Computed values

NbScO4 (110) in No. 12, 3.7 Å thick film by r2SCAN+rVV10 → surface formation energy 0.8 J m-2